Computed values

crystal	symmetry	functional	elastic constant C44 [GPa]	Poisson's ratio (Hill average)	longitudinal speed of sound in a polycrystal [km/s]	transverse speed of sound in a polycrystal [km/s]	elastic Debye temperature [K]
Pt2RhAl	P4/mmm	MACE-MPA-0 (machine-learned potential)	127.6	0.317	4.891	2.531	343.9